Calculated properties

a-In-Zn-O (cation ratio In:Zn = 5:1), In atom (bonded to 6 O; 3.65 Å from the defect) at an O vacancy holding two H (charge 0; as two H on metals; the missing O was bonded to 3 In; nearest metals In at 1.8 Å, In at 2.3 Å, In at 2.4 Å, In at 3.1 Å and In at 3.3 Å) / HSE06 on r2SCAN geometries (remark: such values missed their lab check, which had only other elements; a learned potential made the glass) / C_Q(¹¹⁵In): 206 MHz
gas-phase oxidative addition TaHCp2 + H2O → TaH2Cp2(OH) / transition-state theory with Eckart tunneling on PW6B95-D3(BJ)//ωB97X-D3(BJ) (remark: the same calculation in ωB97M-V missed its lab check on rates; needs a change of spin, so may be far slower; may be far slower at low pressure; a path in another spin may be far faster; strong spin-orbit coupling is left out) / log10 of the singlet-channel high-pressure limiting rate coefficient in cm³ molecule⁻¹ s⁻¹ at 100 °C: -14.5 / log10 of the singlet-channel high-pressure limiting rate coefficient in cm³ molecule⁻¹ s⁻¹ at 200 °C: -14.4 / log10 of the singlet-channel high-pressure limiting rate coefficient in cm³ molecule⁻¹ s⁻¹ at 300 °C: -14.3 / log10 of the singlet-channel high-pressure limiting rate coefficient in cm³ molecule⁻¹ s⁻¹ at 400 °C: -14.2
C diffusion along the coincidence interface of Cu(111) with Al-terminated α-Al2O3(0001), matched at 13:4 surface cells, rotated by 13.9°, Al2O3 strained by -4.2% and -4.2% / r²SCAN (remark: this method missed its lab check; an idealized interface; the cell's two interfaces act on each other across the thin layer) / excess energy of C on a substitutional site over the most favorable C configuration there: 0.34 eV / energy of interstitial C above the most favourable C configuration there: 0.00 eV
orthorhombic tantalum(V) nitride (Cmcm, No. 63), Bi_{Ta}, Wyckoff position 4c, coordinated by 6 N at an average distance of 2.08 Å / HSE06 / nearest-neighbour distance dNN of Bi (neighbour: N), charge +4: 2.12 angstrom / off-center distance of the Bi dopant, charge state +4: 0.71 angstrom / nearest-neighbour distance dNN of Bi (neighbour: N), charge 0: 2.09 angstrom / off-center distance of the Bi dopant, charge state 0: 0.09 angstrom / nearest-neighbour distance dNN of Bi (neighbour: N), charge -2: 2.17 angstrom / off-center distance of the Bi dopant, charge state -2: 0.09 angstrom
Au solute atom at the [1-10]-axis Σ3 symmetric tilt CSL boundary on the (112) plane of bcc Mo, Γ = 1/0.73 atoms/nm² / r²SCAN (remark: not checked against measurements) / surface segregation energy from a substitutional site in bulk Mo, solute at its most stable site on either fracture surface (negative if bound): -2.10 eV
C2H5* → C2H4* + H* on the Si-terminated Mo5Si3(110) surface / harmonic transition-state theory on rev-vdW-DF2 (remark: this method missed its lab check on barriers) / log₁₀ of the forward rate constant kf (s⁻¹) at 200 °C: 1.7 / log₁₀ of the forward rate constant kf (s⁻¹) at 300 °C: 3.5 / log₁₀ of the forward rate constant kf (s⁻¹) at 400 °C: 4.9 / log10 of the site-normalized backward rate constant in s⁻¹ at unit coverages, 300 °C: 0.1
B-niobium(V) oxide (C2/c, No. 15), Hf_{Nb} / DD-RSH-CAM (remark: this method missed its lab check) / highest stable charge state: 1 e / minimum stable charge state: -1 e
bare TiO2 anatase (001), etch step CCl4(g) → CCl3 (near the surface, with no covalent bond to it) + Cl (on 1 Ti), with the surface's Ti-O and Ti-O parted, where the CCl3 is held as a cation (CCl4 breaking its C-Cl bond), 1.28 nm² surface cell / transition-state theory on r2SCAN+rVV10 (remark: not checked against measurements; the saddle may be that of another motion; the surface is metastable, as it has a lower form) / log10 of the reaction rate per free site (s⁻¹) from the gas at 1 Torr and 25 °C: -4.3 / log10 of the reaction rate per free site (s⁻¹) from the gas at 1 Torr and 250 °C: -1.5 / log10 of the reaction rate per free site (s⁻¹) from the gas at 1 Torr and 600 °C: 0.1 / log10 k_ads→TS (s⁻¹) at 25 °C, adsorbed state as reactant: -2.5 / log10 k_ads→TS (s⁻¹) at 250 °C, adsorbed state as reactant: 4.2 / log10 k_ads→TS (s⁻¹) at 600 °C, adsorbed state as reactant: 7.7
gas-phase dissociative electron attachment e⁻ + Sc(NH2)(OEt)2 → Sc(NH2)(OEt)⁻ + OEt / PBE0-D3(BJ)//ωB97X-D3(BJ) (remark: not checked against measurements; a structure keeps a stray imaginary mode) / thermodynamic threshold energy at 0 K: 4.21 eV
beta-gallium(III) oxide, C_{O}-Ca_{Ga}, charge-state-specific ground-state geometry / DD-r2SCAN (remark: the pair may not be bound; the supercell may bias an open shell's anisotropy; not checked against measurements) / lowest eigenvalue of the elastic dipole tensor in charge state -2, with the Fermi level at the VBM (positive for lattice expansion): 23.1 eV / middle eigenvalue of the elastic dipole tensor, charge state -2, EF at the valence band maximum (positive for lattice expansion): 27.3 eV / maximum principal elastic dipole, charge -2, EF − E_VBM = 0 (positive for expansion): 30.1 eV
self-trapped holes (a peroxide at charge +2) in amorphous Ga-Zn oxide (Ga:Zn = 5:1) / r²SCAN (remark: a learned potential made the glass; not checked against measurements, and a related check on crystals missed) / site-to-site standard deviation of the +2/0 thermodynamic transition level (sites at the valence band edge): 0.10 eV / site-to-site spread (1σ) in the +2/0 transition level above Ev for sites at the top of the valence band: 0.11 eV
(0001) face of alpha-quartz SiO2 bearing 9.7 geminal silanols per square nanometer, etch step (*O)SiF3 + HCl(g) + NH3(g) → *OH + NH3(g) + SiClF3(g) (HCl breaking the last Si-O back bond, with NH3 as the proton's relay; once the site has reacted with 1 HF), 1.44 nm² surface cell / rev-vdW-DF2//r2SCAN+rVV10 (remark: not checked against measurements; a proton is already shared or passed in the adsorbed state) / ΔE_ads of the co-adsorbed reactant pair (negative if favorable): -1.39 eV
formation of HfI3* and HI* from HfI4* and H* on the silicon-terminated HfSi(210) surface (indexed with b < c < a) / harmonic transition-state theory on r2SCAN+rVV10//rev-vdW-DF2 (remark: the same calculation in rev-vdW-DF2 missed its lab check on barriers) / log10 of the forward rate constant in s⁻¹ at 200 °C, per site at unit coverages: -8.8 / log10 of the forward rate constant in s⁻¹ at 300 °C, per site at unit coverages: -4.9 / log10 of the forward rate constant in s⁻¹ at 400 °C, per site at unit coverages: -2.2 / log10 of the site-normalized backward rate constant in s⁻¹ at unit coverages, 300 °C: 6.9
amorphous In-Zn oxide (In:Zn = 1:2), Zn atom (with a share of the trapped electrons; neighbours O at 1.92, 1.98 and 2.34 Å; nearest metal Zn at 2.51 Å; 1.62 Å from the defect) at an O vacancy (charge 0; the missing O was bonded to 2 In and 2 Zn; nearest metals Zn at 1.5 Å, Zn at 1.6 Å, In at 2.3 Å, In at 2.6 Å and Zn at 2.9 Å) / r²SCAN (remark: a learned potential made the glass) / Δns in the atomic sphere relative to the same atom without the defect: 0.09
2H-phase MoTe2 (P63/mmc) with 1.56% Br-for-Te substitution (dopant concentration 4.1×10²⁰ cm⁻³), layered bulk, q = 0 dopants in a periodic supercell, cell fixed at the host r2SCAN+rVV10 lattice, dopant site 3m, spin-orbit coupling not included / TASK on r2SCAN+rVV10 geometries (remark: not checked against measurements) / computed band gap of the pristine host: 1.085 eV
BF3/Si(111):Cl, with each top-layer Si bonded to a single Cl, 0.87 intact molecules per nm² / r2SCAN+rVV10 / surface deformation energy: 0.00 eV / adsorbate strain energy (distortion/interaction analysis): 0.00 eV / adsorbate-slab interaction energy, excluding deformation energies: -0.19 eV / adsorption energy contribution from nonlocal vdW correlation: -0.12 eV / change in vibrational zero-point energy (ZPE) due to adsorption: 0.01 eV / highest adsorbate harmonic frequency: 1451 cm^-1